Simulation summary

With LAK on r²SCAN geometries, we obtain for a Zn atom (neighbours O at 1.88, 1.95, 2.05 and 2.12 Å; nearest metal In at 2.96 Å; 2.42 Å from the defect) at an O vacancy (charge +1; the missing O was bonded to 2 In and 2 Zn; nearest metals In at 1.9 Å, In at 2.2 Å, Zn at 2.4 Å, Zn at 3.1 Å and Zn at 3.6 Å) in low-density amorphous InGaZnO₄ (5.53 g/cm³) (remark: not checked against measurements; a learned potential made the glass; the isotropic part lacks core polarization; this form is never the stable one in HSE06) an isotropic value of the ⁶⁷Zn hyperfine A tensor of 23.1 MHz, a ⁶⁷Zn hyperfine principal value (smallest in magnitude) of 20.7 MHz, an intermediate-magnitude principal value of the ⁶⁷Zn hyperfine tensor of 21.9 MHz and a ⁶⁷Zn hyperfine tensor eigenvalue of greatest magnitude of 26.8 MHz.
With RPBE//r²SCAN+rVV10, we obtain for the reaction PhCOOH → C7H5O2* + H* (by O-H scission; PhCOOH = benzoic acid) on Mo(110) (clean surface) (1.12 nm² supercell) (remark: r2SCAN+rVV10 missed its lab check on barriers) an activation barrier from the adsorbed state of 0.63 eV and a transition-state energy referenced to the reactants at infinite separation of -0.88 eV.
With transition-state theory on ωB97M-V//r²SCAN+rVV10, we obtain for the reaction O-[C5H13O2Si]* + Hf(OtBu)4 → O-Hf(OtBu)3* + [C5H13O2Si]OtBu (Hf(OtBu)4 = tetrakis(tert-butoxo)hafnium) at a full inhibitor layer of trimethoxy(propyl)silane (bound by Si(nPr)(OMe)3 + H* → SiC5H13O2* + CH4O; 2.8 per nm²), less one molecule per cell, on amorphous SiO₂ with 4.1 OH per 100 Å² of surface (1.45 nm² supercell, gas pressure 10 Pa) (remark: not checked against measurements; an unconfirmed saddle; crowded by its periodic images; one patch of a glass that a learned potential made; the slab has a lower form; with estimated vibrations) a log10 k_fwd (k_fwd in s⁻¹, adsorbed reactant) at 250 °C of -11.6.
Calculations on CHNH2 adsorbed on Ru(10-15) with rev-vdW-DF2 yield a closest C(ads)–Ru(surf) contact of 2.03 Å, a closest N(ads)–Ru(surf) contact of 2.20 Å, a C-H bond length of the adsorbed species of 1.10 Å, a C-N bond length of the adsorbed species of 1.42 Å and a maximum N-H bond length within the adsorbate of 1.03 Å.
With HSE06, we obtain for diamond cubic Si an on-site IFC of Si (isotropic) of 14.3 eV/Å².
With HSE06, we obtain for interstitial N next to interstitial N in monoclinic HfO2 (P21/c) (charge -1, spin 1/2, about Ci symmetry, nucleus: O with 4 Hf at 2.13 to 2.35 Å, 2.57 Å from the atom with the most spin, mean of 2 alike) a principal component of A(¹⁷O) with the smallest absolute value of -0.01 MHz, an intermediate-magnitude principal value of the ¹⁷O hyperfine tensor of -0.14 MHz, a ¹⁷O A-tensor eigenvalue of largest magnitude of -1.51 MHz and a core-polarization contribution to the ¹⁷O isotropic hyperfine coupling constant of 0.02 MHz.
With ωB97X-D3(BJ), we obtain for gaseous SiH2(SiMe3) (name: dihydrido(trimethylsilyl)silicon) a zero point energy (ZPE) of 3.461 eV.
With HSE06, we obtain for a complex of a carbon-for-nitrogen substitution and an aluminum-site vacancy in 2H-AlN (charge -1, spin 1/2, about Cs symmetry, nucleus: Al with 4 N at 1.86 to 1.89 Å, 1.89 Å from the atom with the most spin) (remark: this charge is never the stable one) a ²⁷Al nuclear quadrupole coupling constant (NQCC) of -4.46 MHz, a quadrupolar asymmetry parameter ηQ of 0.87, a Voronoi atomic spin population ρ of 0.002 electrons, an atomic s spin population ρs (PAW sphere) of -0.003 electrons, an integrated p spin density inside the atomic PAW sphere of -0.005 electrons and a d-orbital spin population in the atom's PAW sphere of 0.004 electrons.